Calculated properties

Ge2SiO6 (P42/mnm), temperature: 300 by Boltzmann equation in r²SCAN => directionally averaged lattice thermal conductivity κ_L at 300 K from the r2SCAN phonon BTE 36.35 W/m-K, κ_lat along the lowest-conductivity axis (T = 300 K, r²SCAN) 33.3 W/m-K, r2SCAN Boltzmann-transport lattice thermal conductivity anisotropy (highest/lowest direction) at 300 K 1.27, average phonon linewidth-to-frequency ratio at 300 K from the Boltzmann transport equation with r2SCAN 0.74 %, fraction of the phonon thermal conductivity carried by interband tunneling at 300 K (r2SCAN BTE) 1.36 %
IrPS (#29) by DFT-r2SCAN => atomic volume 15.2 Å³/atom
GaSi2Se (P3m1) by r²SCAN+rVV10 => highest directional κ_L at 300 K (r2SCAN+vdW) 32.6 W/m-K
WBSe₃ (#160) by r²SCAN+rVV10 => magnetic moment per atom 0.00 μB/atom
ordered Hf₀.₅Zr₀.₅O₂ (#125) by DFT-r2SCAN => atomic volume 11.1 Å³/atom
TiSnF₆ (#5) by DFT-PBEsol => modulus of rigidity (G) 11 GPa, Young's modulus of elasticity 27 GPa
Mg3BiN (P63/mmc) by DFT-r2SCAN => formation enthalpy -0.64 eV atom⁻¹
Li2CdGa2O5 (C222) by DFT-r2SCAN => m_e* 0.46 m_e